Q: What does r2SCAN give for Cu substituting for Si at the (112)[1-10] symmetric tilt grain boundary in C11b WSi2 (substituting for Si 1.1 Å from the boundary plane, one solute atom per 0.82 nm²) (remark: not checked against measurements)?
A: The impurity segregation energy with respect to a substitutional lattice site in bulk WSi2 (negative if bound) is -0.51 eV.